First-principles data

Al₄Cu₂NiRh in Amm2, neutral Rh vacancy, calculated in a cell of 32 atoms by OFR2 -> density of states within about 0.4 eV of the Fermi energy 0.295 states/eV per atom
SnInTi₄C₂ in P6̄m2 by OFR2 -> density of states within about 0.4 eV of the Fermi energy 0.430 states/eV per atom
Sn₃PdBa in I4mm, neutral Pd interstitial, calculated in a cell of 25 atoms by r2SCAN+D3(BJ) -> density of states within about 0.4 eV of the Fermi energy 0.315 states/eV per atom
Mo₂Ti₃Si₃C₈ in P3m1, Al on the Si site (site 1 of 3), 16.7% Al doping by r2SCAN -> density of states within about 0.4 eV of the Fermi energy 0.324 states/eV per atom